Computed values

crystal	space group	case	theory	remark	result
Cs2LiLaI6	Fm-3m	-	r²SCAN	doubtful	reciprocal of the direction-averaged inverse hole effective mass 1.033 m0
CAl4I6O	R3m	-	mBEEF	doubtful: it includes the strain energy of another functional's geometry	formation enthalpy -0.51 eV per atom
Cr2ZnC	R-3m	-	LDA	doubtful: it includes the strain energy of another functional's geometry	formation enthalpy -0.04 eV per atom
C$_{8}$H$_{7}$BrO$_{2}$Ru	No. 2	P = 4 GPa	GW (G0W0@r2SCAN)	-	theoretical energy band gap 4.52 eV
InPt$_{2}$Np$_{2}$	No. 127	-	PBEsol	not the ground state	formation enthalpy -0.27 eV per atom
H$_{6}$VO$_{3}$F$_{3}$	No. 160	P = 1.5 GPa	PBEsol	-	ΔV/V -7.830 %
Ba$_{4}$SiGe$_{3}$	No. 8	-	r²SCAN	-	density of states within about 0.2 eV of the Fermi energy 0.283 states/eV per atom
Cs$_{4}$Au$_{2}$PBi	No. 38	-	LDA	-	volume per atom 35.4 Å3/atom
CrSnS2	R-3m	spins parallel	WC	-	density of states within about 0.4 eV of the Fermi energy 0.484 states/eV per atom; spin polarization around the Fermi energy 71.00 %; largest local magnetic moment (spin contribution) 2.522 Bohr magnetons
V$_{2}$CrCN$_{2}$	No. 69	(001) biaxial strain, ε = -1%	PBEsol	-	unit-cell parameter a 4.024 angstrom; b lattice parameter 4.027 angstrom; unit cell dimension c 12.43 angstrom; volumetric mass density 6.396 g/cm^3; nearest-neighbor distance averaged over all atoms 1.968 angstrom; minimum distance from V to its nearest neighbors 1.920 angstrom
Al$_{2}$Bi$_{2}$Li$_{4}$Se$_{3}$S$_{5}$	No. 1	in the unit cell of Li$_{4}$Tl$_{2}$Al$_{2}$Se$_{3}$S$_{5}$	PBEsol	-	electron band mass 0.55 m0
MoNbS$_{4}$	No. 164	in the unit cell of NbMoSe$_{4}$	r2SCAN-L	-	density of states within about 0.4 eV of the Fermi energy 0.399 states/eV per atom